1. amorphous InGaZnO4 of low density (4.75 g/cm³), In atom (bonded to 6 O; 2.65 Å from the defect) at interstitial H (charge +1; as a hydroxyl; nearest metals Zn at 2.6 Å, In at 2.6 Å, In at 2.7 Å, Ga at 3.3 Å and Ga at 3.6 Å): r2SCAN (remark: not checked against measurements; a learned potential made the glass; includes a lasting rearrangement of the glass; without the cell's charged background, about 0.2 eV higher per unit of positive charge; with the core hole its sign may differ) initial-state chemical shift of the In 1s binding energy from its mean in the defect-free film 0.04 eV, change in the atom's initial-state In 1s binding energy on introducing the defect 0.17 eV